Relaxed structures from a DFT study of In on Al's site near the interface of amorphous Al2O3 on amorphous InGaZnO4

They can include metastable forms and reference structures, such as a clean host or a free molecule. Learned potentials proposed many of the starting structures, and made any amorphous part.

A periodic cell (Al103Ga40In41O316Zn40), relaxed in HSE06:
540
Lattice="11 11 0 -11 11 0 0 0 25.6374" pbc="T T T"
O -3.421 9.462 0.221
O 7.763 9.697 0.173
O 0.262 9.908 0.229
O 0.318 20.921 0.221
Ga -2.709 3.752 0.295
Ga -2.696 14.768 0.291
In 2.537 3.889 0.477
In 2.58 14.955 0.47
O -5.301 7.186 0.626
Zn 6.924 11.338 0.641
Zn 3.549 11.539 0.649
Zn -4.08 11.232 0.654
Zn -7.439 11.539 0.667
O 5.616 7.078 0.874
O -2.049 5.325 1.075
In 3.503 7.428 1.107
In -7.417 7.516 1.059
O 1.351 7.707 1.136
In -1.593 9.072 1.053
Ga -5.382 16.202 1.146
O -2.039 16.342 1.084
Ga 5.683 16.31 1.075
In -0.053 17.142 1.14
O 1.407 18.711 1.115
In -1.517 20.124 1.072
In -0.071 6.122 1.155
O -5.187 14.199 1.188
O 5.851 14.249 1.181
O 3.757 5.308 1.347
O 3.831 16.397 1.276
O -1.957 2.673 1.616
Zn -0.052 2.881 1.633
O -7.638 9.802 1.572
O 3.337 9.806 1.568
O -7.951 13.18 1.649
O 3.056 13.216 1.619
O -1.927 13.7 1.606
Zn -0.015 13.894 1.6
O 0.367 0.96 1.726
O 0.381 11.963 1.716
Zn -9.51 9.634 1.831
Zn 1.463 9.652 1.819
O 0.865 4.464 2.205
O 0.906 15.481 2.179
O -5.187 11.278 2.322
O 5.817 11.301 2.301
O -1.354 7.526 2.524
O -2.192 10.562 2.482
O -1.326 18.54 2.507
O 8.844 10.541 2.568
Ga -5.19 13.092 2.593
Ga 5.804 13.114 2.569
O -4.629 5.572 2.865
Zn -2.571 5.792 2.941
O -4.642 16.485 2.924
Zn -2.569 16.785 2.946
O -6.703 7.698 3.069
O 4.223 7.682 3.112
Ga -0.627 11.29 3.082
Ga 10.401 11.292 3.127
Ga -8.158 13.006 3.447
Ga 2.84 13.018 3.417
Zn -2.163 2.847 3.531
O 0.407 9.718 3.488
In -6.717 9.871 3.461
In 4.254 9.86 3.451
Zn -2.147 13.853 3.516
O 0.442 20.716 3.495
O 1.055 6.701 3.73
O 1.076 17.712 3.711
O -3.827 13.036 3.824
O 7.149 13.047 3.832
O -6.402 13.64 3.905
O 4.592 13.662 3.879
Ga -0.242 18.97 3.946
Ga 1.334 4.855 3.979
Ga -0.258 7.969 3.952
Zn 4.999 15.668 3.991
Ga 1.353 15.867 3.961
In -3.612 10.899 4.137
In 7.379 10.893 4.136
O -8.093 11.327 4.126
O 2.896 11.34 4.104
Zn -6.034 15.65 4.05
O -1.716 4.541 4.267
Zn 2.852 7.107 4.341
In -4.988 7.324 4.294
In 5.987 7.3 4.264
O -1.703 15.54 4.274
Zn 2.893 18.107 4.269
O 1.638 2.991 4.374
O -4.965 9.378 4.405
O 6.027 9.361 4.353
O 1.638 14 4.354
O -0.878 1.459 4.515
O -0.883 12.448 4.485
O 3.186 5.167 4.611
O 3.213 16.171 4.565
O -3.11 6.899 5.015
Zn 1.604 10.185 5.034
O -3.126 17.889 4.996
O -8.014 8.815 5.137
Zn -9.372 10.161 5.054
O 2.959 8.838 5.162
O -2.252 10.07 5.512
O 8.728 10.073 5.541
Ga -5.322 13.379 5.54
Ga 5.698 13.389 5.503
O 6.166 15.193 5.536
O -4.847 15.176 5.578
Zn 0.119 2.942 5.689
O -0.381 8.111 5.747
Zn 0.124 13.958 5.67
O -0.386 19.109 5.736
O 0.829 4.893 5.901
O 6.544 11.847 5.934
O -4.449 11.852 5.943
O 0.856 15.907 5.883
In -2.764 5.005 5.963
In -2.771 15.999 5.96
O -5.945 6.832 6.129
O 5.047 6.83 6.123
In 2.763 4.029 6.408
In 2.786 15.03 6.371
In -1.228 11.538 6.494
In 9.767 11.528 6.519
In -2.353 8.228 6.575
O -6.886 13.311 6.61
O 4.132 13.317 6.587
In -2.364 19.218 6.561
Zn 0.267 6.538 6.726
O -10.176 10.729 6.737
O 0.819 10.737 6.732
Zn 0.273 17.541 6.711
In -7.129 8.289 6.946
In 3.88 8.298 6.949
O -1.27 13.596 7.039
O -1.278 2.588 7.061
Zn -8.274 11.928 7.141
Zn 2.74 11.936 7.125
O 1.476 2.525 7.208
O 1.489 13.533 7.187
O -6.854 10.385 7.314
O 4.155 10.393 7.314
Zn -5.372 5.39 7.391
O -1.62 6.31 7.376
Zn -5.376 16.386 7.391
O -1.616 17.308 7.363
O 1.723 7.688 7.622
O 1.725 18.692 7.617
In -4.634 10.813 7.683
In 6.371 10.814 7.68
O -3.572 4.432 7.794
O -3.946 8.811 7.814
O 7.044 8.804 7.807
O -3.564 15.434 7.801
Ga 0.818 9.305 7.923
Ga 0.816 20.303 7.936
O 3.979 4.49 8.024
O 3.982 15.493 8.004
O -2.564 11.42 8.155
O 8.429 11.417 8.175
In -2.91 13.557 8.515
In 8.083 13.559 8.525
Ga -6.593 13.711 8.575
Ga 4.411 13.719 8.558
O -0.866 9.063 8.664
O -4.919 12.889 8.659
O 6.079 12.889 8.655
O -0.868 20.062 8.666
In 0.233 3.018 8.832
In 0.247 14.02 8.814
Zn -2.449 5.514 9.021
O -6.801 8.32 9.04
O 4.196 8.324 9.041
Zn -2.434 16.513 9.016
O -7.667 12.16 9.133
O 3.334 12.17 9.123
Ga -7.115 10.214 9.207
Ga 3.885 10.22 9.204
O -5.085 6.108 9.283
O 5.908 6.109 9.277
O -9.026 9.764 9.364
O 1.974 9.77 9.354
O -0.036 1.09 9.566
O -1.567 3.797 9.65
Zn 2.246 7.59 9.584
In 6.296 8.133 9.647
O -0.035 12.099 9.561
O -1.555 14.791 9.638
Zn 2.25 18.588 9.584
In -4.702 8.135 9.65
O -5.299 10.379 9.796
O 5.701 10.38 9.797
O 1.66 3.899 10.027
In -1.631 10.923 9.988
In 9.362 10.928 10.01
O 1.666 14.901 10.02
Zn 1.667 11.512 10.147
O -2.677 7.062 10.234
Ga -1.016 7.91 10.162
Zn -9.334 11.507 10.156
O -2.675 18.056 10.229
Ga -1.017 18.908 10.16
Ga 4.69 5.291 10.366
O 0.48 6.926 10.409
O -6.489 14.433 10.386
O 4.517 14.437 10.374
Ga 4.699 16.294 10.377
O 0.482 17.925 10.407
Zn -4.859 12.238 10.56
Zn 6.134 12.241 10.556
O -2.908 12.5 10.594
O 8.085 12.507 10.604
O 3.212 6.425 10.771
O 3.216 17.427 10.775
Ga 2.86 3.026 11.201
Ga 2.867 14.024 11.188
O -1.257 9.378 11.323
O -1.261 20.37 11.325
In 1.187 5.328 11.617
In 1.198 16.329 11.612
In -1.811 2.847 11.75
O -8.821 12.418 11.728
O 2.178 12.421 11.721
In -1.805 13.845 11.735
O -7.614 9.365 11.862
O 3.386 9.362 11.856
O -5.559 5.934 12.036
O 5.439 5.931 12.027
Zn -3.456 6.275 11.981
Ga -6.775 7.52 11.991
Ga 4.224 7.516 11.985
O -5.105 8.484 11.962
O 5.896 8.48 11.959
Zn -3.463 17.267 11.974
O -5.741 12.216 12.245
O 5.254 12.214 12.242
O -0.059 3.696 12.271
O -0.059 14.704 12.259
O -2.887 4.522 12.407
Zn -6.005 10.332 12.421
Zn 5 10.327 12.414
O -2.884 15.515 12.403
O 2.835 4.264 12.527
O 2.845 15.261 12.517
O -0.868 1.088 12.799
O -0.866 12.098 12.805
Ga 0.952 1.27 13.076
Ga -1.203 8.941 13.123
Ga 0.956 12.274 13.076
Ga -1.207 19.93 13.123
O -2.698 7.757 13.223
O -2.702 18.746 13.224
Ga -8.711 9.115 13.348
Ga 2.292 9.113 13.343
Zn 4.354 4.901 13.44
O 0.548 8.282 13.437
Zn 4.355 15.896 13.444
O 0.546 19.277 13.439
O 3.271 7.356 13.522
O 3.268 18.36 13.526
O 0.594 5.618 13.659
Ga -5.061 13.04 13.701
Ga 5.944 13.035 13.693
O 0.612 16.611 13.663
Ga -4.309 8.438 13.769
Ga 6.688 8.431 13.768
O -3.211 13.185 13.794
O 7.793 13.185 13.782
O -9.461 10.751 13.932
O 1.547 10.755 13.926
O -5.124 14.842 14.027
O 5.876 14.835 14.031
Al 0.057 14.999 14.038
Al 0.062 4 14.056
Al -3.243 4.058 14.069
O -4.75 10.186 14.079
O 6.252 10.181 14.077
Al -3.242 15.056 14.066
O 1.017 2.543 14.348
O 1.019 13.553 14.345
O -1.504 9.936 14.616
O 9.49 9.933 14.61
Al 0.655 6.987 14.666
Al 0.658 17.982 14.667
O -1.551 3.817 14.85
In -1.693 12.064 14.797
In 9.311 12.066 14.795
O -1.545 14.825 14.848
O -3.522 5.58 15.045
O -3.524 16.573 15.05
O -7.881 9.234 15.122
O 3.124 9.232 15.115
O -5.248 7.608 15.226
O 5.751 7.602 15.226
Al -7.345 7.511 15.336
Al 3.654 7.508 15.334
O 4.134 5.699 15.356
O 5.327 12.448 15.374
O -5.683 12.451 15.382
O 4.139 16.703 15.355
O -0.788 7.24 15.625
O -0.792 18.235 15.617
Al -9.045 10.44 15.672
Al 1.965 10.441 15.664
Al -4.813 10.933 15.676
Al 6.192 10.929 15.675
Al -5.159 5.692 15.829
O 1.985 6.778 15.757
O 3.089 14.413 15.842
Al -5.164 16.682 15.829
O 1.987 17.778 15.762
O 3.081 3.408 15.852
Al 1.415 2.531 16.096
O 0.677 4.272 16.123
Al 2.461 5.054 16.099
Al -2.354 6.495 16.062
Al -1.157 8.974 16.08
Al 1.421 13.535 16.092
Al 2.469 16.056 16.101
Al -2.355 17.491 16.062
Al -1.162 19.971 16.069
O -3.176 11.319 16.224
O 7.831 11.319 16.221
O 0.685 15.272 16.154
O -8.752 12.004 16.323
O 2.255 12.008 16.311
O -2.803 8.249 16.371
O 8.197 8.243 16.378
O 0.485 9.662 16.375
Al -6.399 13.759 16.425
Al 4.615 13.768 16.407
O 0.473 20.663 16.385
O -0.462 1.878 16.463
O -0.462 12.876 16.459
Al -1.16 3.581 16.667
Al -1.162 14.579 16.665
O 5.542 9.749 16.798
O -5.461 9.754 16.799
O -5.247 15.097 16.782
O 5.763 15.105 16.779
Al -4.481 8.22 16.932
Al 6.515 8.211 16.934
O -2.058 5.147 17.2
O -2.915 13.811 17.241
O 8.089 13.812 17.244
O -2.066 16.143 17.203
O -7.026 7.67 17.295
O 3.971 7.669 17.298
O -4.332 6.393 17.363
O -4.342 17.385 17.367
Al -3.701 4.325 17.619
Al -3.71 15.322 17.619
O -8.268 10.165 17.7
O 2.741 10.17 17.692
Al -6.804 9.316 17.845
Al 4.201 9.314 17.849
Al -3.099 12.157 17.775
Al 7.909 12.157 17.772
O 2.533 5.219 17.867
O -6.704 12.933 17.939
O 4.313 12.941 17.918
O 2.543 16.218 17.87
O 1.544 2.582 18.074
Al 0.998 9.584 18.083
Al 2.649 12.064 18.137
O 1.548 13.578 18.064
Al 0.991 20.584 18.094
Al -8.364 12.056 18.154
Al 2.744 6.882 18.339
Al 2.744 17.885 18.332
O -0.672 3.519 18.503
O -0.807 9.092 18.542
O -0.676 14.511 18.495
Al -0.106 1.797 18.647
Al 1.16 4.312 18.631
O 1.386 7.954 18.576
O -4.511 11.544 18.649
O 6.497 11.536 18.64
Al -0.107 12.788 18.627
Al 1.142 15.315 18.595
O 1.382 18.949 18.567
O -0.803 20.095 18.568
O -4.26 8.498 18.712
O 6.725 8.49 18.718
O -1.67 11.809 18.743
O -10.128 11.21 18.835
O 0.872 11.202 18.827
O 9.333 11.818 18.753
O 0.128 5.753 18.901
O 0.112 16.755 18.865
Al -3.786 6.789 19.141
Al -3.796 17.783 19.149
Al -1.534 5.054 19.208
Al -1.541 16.053 19.196
O -3.524 4.75 19.327
O -2.049 6.839 19.323
Al -0.299 7.443 19.273
O -3.538 15.743 19.329
O -2.059 17.836 19.327
Al -0.303 18.438 19.27
Al -5.885 12.508 19.477
Al 5.134 12.517 19.455
O -6.444 9.352 19.627
O 4.551 9.359 19.636
Al -1.517 10.298 19.64
Al 9.49 10.309 19.653
Al -4.617 9.973 19.787
Al 6.383 9.97 19.791
O 3.481 6.739 19.943
O -7.659 11.878 19.893
O 3.354 11.905 19.865
O 3.48 17.748 19.939
O 1.899 4.248 20.34
O -5.036 6.394 20.346
O 1.851 15.267 20.329
O 5.963 6.394 20.369
O 0.446 12.911 20.429
O 6.009 13.811 20.431
O 0.456 1.92 20.453
O -3.003 10.174 20.495
O 7.999 10.172 20.495
O -5.035 13.812 20.46
Al -6.141 7.769 20.733
Al 4.853 7.776 20.743
Al -10.023 11.204 20.72
Al 0.957 11.197 20.711
O -8.943 9.754 20.84
O 2.067 9.772 20.85
Al -4.834 15.625 20.782
Al 6.168 15.63 20.773
O -1.225 4.716 20.939
Al -7.249 10.453 20.946
Al 3.749 10.502 20.926
O -5.423 11.357 20.879
O 5.584 11.366 20.87
O -1.224 15.708 20.922
O 0.1 7.49 21.001
Al 2.967 16.47 21.03
O 0.124 18.458 20.992
Al 2.955 5.488 21.06
O -0.562 10.358 21.075
O -0.558 21.384 21.087
O -4.794 8.79 21.447
Al 1.298 13.998 21.443
Al 1.306 3.013 21.468
O 6.204 8.799 21.459
O 4.387 15.558 21.605
O 4.387 4.62 21.696
Al 0.055 5.791 21.798
Al 1.655 8.18 21.765
Al -4.401 12.665 21.812
Al 6.622 12.679 21.783
Al 0.109 16.745 21.768
Al 1.668 19.165 21.758
O 3.598 8.222 22
O -7.378 8.275 21.988
O 1.816 6.288 22.14
Al -3.406 9.626 22.122
Al 7.601 9.635 22.127
O 1.86 17.277 22.137
O -2.728 13.331 22.238
O 8.273 13.365 22.232
O -3.813 4.855 22.296
O -3.798 15.817 22.284
Al -2.123 4.21 22.386
Al -2.1 15.177 22.37
O -9.989 11.456 22.533
O 0.97 11.482 22.521
O -8.306 13.456 22.488
O 2.677 13.474 22.482
O 0.447 3.985 22.632
O 0.432 14.944 22.611
O 3.835 11.008 22.7
O -7.13 10.936 22.75
Al -0.401 10.241 22.865
Al -6.856 14.358 22.915
Al 4.141 14.36 22.885
Al -0.388 21.244 22.871
O -1.946 9.076 22.98
O 9.065 9.072 22.979
O -4.003 11.109 22.998
O 7.019 11.14 22.989
O -1.214 5.943 23.078
O -5.392 13.388 23.124
O 5.591 13.357 23.098
O -1.083 16.902 23.089
O 0.763 8.863 23.273
Al -8.525 11.857 23.296
Al 2.433 11.878 23.288
O 0.755 19.838 23.263
O -5.966 6.466 23.558
Al -6.845 7.932 23.613
Al 4.113 7.989 23.64
Al -4.429 5.765 23.694
O 5.158 6.613 23.721
Al -5.643 10.846 23.721
Al 5.328 10.987 23.674
Al -4.388 16.707 23.697
Al -1.601 18.442 23.707
Al -1.723 7.464 23.751
Al 8.696 12.723 23.845
Al -2.306 12.719 23.864
O -3.24 17.977 24.097
O -1.683 3.55 24.192
O -3.419 7.159 24.18
O -5.626 9.138 24.232
O 5.192 9.31 24.195
O -1.017 11.524 24.177
O 10.008 11.55 24.17
O -1.699 14.546 24.189
Al 0.093 3.94 24.319
Al 0.089 14.953 24.302
O 4.065 14.512 24.647
O -6.946 14.475 24.678
O 2.798 7.99 24.781
O 2.844 19.059 24.75
O 2.13 11.543 24.947
Al 1.025 8.385 25.011
O -8.845 11.566 24.958
Al -5.277 13.655 25.017
Al 5.712 13.706 25.012
Al 1.064 19.395 25.004
O -4.333 4.607 25.076
O 7.5 13.008 25.149
O -4.342 15.555 25.094
O 0.983 5.134 25.226
O -0.744 7.66 25.22
Al -4.439 8.221 25.18
In 6.572 8.2 25.197
O -5.801 11.814 25.212
O 5.185 11.894 25.213
O -3.496 12.947 25.179
O 1.005 16.13 25.213
O -0.696 18.674 25.224
O 0.583 2.587 25.345
O 0.553 13.577 25.313
Al 0.448 0.753 25.492
Al 0.424 11.746 25.484
